DFT results

When Ba₂YMnS₅ [Cmc2₁, orthorhombic] is calculated with r2SCAN+rVV10, the formation energy from the elements is -2.0 eV/atom.
When SrLuCuSeS₂ [Cmcm, orthorhombic] is calculated with r²SCAN, the r2SCAN band gap before spin-orbit correction is 1.49 eV.